Computed values

PbSe3 (Pnma, orthorhombic), neutral Se vacancy (V(Se)) (2-fold site), 32-atom cell, Pb-rich by PET-OMAD-S (machine-learned potential) -> E_form 0.38 eV
CdHfF6 (Fm-3m, cubic), (001) face, 12.6 Å film by GGA-PBEsol -> electron affinity (EA) 4.36 eV
Si3C (P-6m2, hexagonal), P substituting for C (P(C)), 1 in 8 by HSE -> substitution energy -1.84 eV
MgZnGeO4 (Cm, monoclinic) by SevenNet-0+D3(BJ) (machine-learned potential) -> V/N 12.0 A^3/atom
Sc6In2N (Fm-3m, cubic), (111) face, 15.4 Å film by LDA -> electron work function 4.03 eV
VPd3 (Pm-3m), Ag substituting for V, 1 in 8 by r2SCAN+D3(BJ)-ATM -> density of states within about 0.4 eV of the Fermi energy 0.896 states/eV per atom, spin polarization P close to the Fermi level 46.06 %, largest atomic spin magnetic moment 1.774 μ_B
InBiO2 (P63/mmc, hexagonal) by r²SCAN -> density of states within about 0.2 eV of the Fermi energy 0.129 states/eV per atom
Hf3CSb (Cmcm, orthorhombic), (100) face, 3.5 Å film by r²SCAN -> electron work function 3.45 eV